r²SCAN+D3(BJ) predicts that a freestanding sheet of lead zirconium bromide (PbZrBr6) (P312, #149) (1-layer) has a VBM depth below vacuum of 7.3 eV. DFT-PBE predicts that a (101)-oriented surface of Zn2GeS4 (I-42m, #121) (slab thickness = 14.0 Å) has a VBM depth below vacuum of 6.2 eV. DFT-PBE predicts that a (100)-oriented surface of titanium tin oxide (TiSnO4) (I-4m2, #119) (slab thickness = 5.7 Å) has a VBM depth below vacuum of 6.3 eV. r²SCAN+rVV10 predicts that a sheet of GeBiSbTe4 (R3m) (2 layers) (remark: doubtful) has a VBM depth below vacuum of 4.3 eV. DFT-PBE gives a (11-20)-oriented surface of ordered Ga0.5Al0.5N (P3m1, #156) (slab thickness = 4.7 Å) a VBM depth below vacuum of 5.5 eV. DFT (LDA) predicts that a (010)-oriented surface of SnGeSb2Te5 (Cm, #8) (slab thickness = 6.2 Å) has a VBM depth below vacuum of 4.8 eV. PBEsol+D3 gives a (100)-oriented surface of AlB2N3 (I-4m2, #119) (slab thickness = 8.1 Å) a VBM depth below vacuum of 5.4 eV. RPBE+D3 predicts that a (10-10)-oriented surface of α-gallium nitride (slab thickness = 5.6 Å) has a VBM depth below vacuum of 5.5 eV. Experiment gives GaN (P63mc) an ionisation energy of 7.5 eV (p-type; sum of electron affinity and band gap).